amorphous SiO2 with 4.1 OH/nm², RuO4 adsorbed on a full inhibitor layer of 2,2,6,6-tetramethyl-3,5-heptanedione (enol) (bound by Hthd + OH* → C11H19O2* + H2O; 1.4 per nm²), 1.45 nm² cell
functional: r2SCAN+rVV10
remark: not checked against measurements; one patch of a glass that a learned potential made; the reference layer relaxed to a lower form; the slab has a lower form
E_ads of the molecule (negative = bound): -0.50 eV

native copper oxide modeled as Cu2O(100) with 5.6 bridging OH nm⁻², tetrakis(dimethylamido)zirconium adsorbed, 1.43 nm² cell
functional: optB88-vdW//r2SCAN+rVV10
remark: not checked against measurements; includes a rearrangement of the surface
E_ads of the molecule (negative = bound): -1.54 eV

clean Mo(110) surface, tricarbonyl(trimethylenemethane)ruthenium adsorbed on a full inhibitor layer of butanethiol (bound by BuSH → C4H9S* + ½ H2; 5.9 per nm²), 1.54 nm² cell
functional: r2SCAN+rVV10
remark: not checked against measurements
E_ads of the molecule (negative = bound): -0.38 eV

clean Ru(0001) surface, (1,3-cyclohexadiene)(p-cymene)ruthenium adsorbed on a full inhibitor layer of acetylacetone (enol) (bound by Hacac → C5H7O2* + ½ H2; 2.5 per nm²), 1.57 nm² cell
functional: r2SCAN+rVV10
remark: not checked against measurements
E_ads of the molecule (negative = bound): -1.05 eV